MoSTe (P-3m1), -1.5% biaxial strain in the (0001) plane by PBE+D3(BJ) => energy difference ΔE with respect to the unstrained lattice 6.575 meV per atom, direction-averaged in-plane stress σip (positive for tension) -3.353 GPa